First-principles data

compound, system, functional, partial charge of the reacting Cu atom at the transition state from Bader analysis [e], partial charge of the reacting C atom at the transition state from Bader analysis [e], partial charge of the reacting H atom at the transition state from Bader analysis [e]
bare Cu(111), "reaction EtI → C2H4I* + H* (by C-H scission; EtI = iodoethane), 0.88 nm² cell", r2SCAN+rVV10, 0.17, -0.32, -0.09